DFT results

According to DFT (r2SCAN), the neutral carbon interstitial in Pt₉Zn₂Sn (No. 123) (24-atom supercell) has a largest displacement of a host atom of 0.227 Å.
According to WC, the La₃P₂S (112̄0) surface (No. 164) (thickness t = 4.2 Å) (remark: doubtful: it includes the strain energy of another functional's geometry) has a specific surface energy of 1.1 J/m2.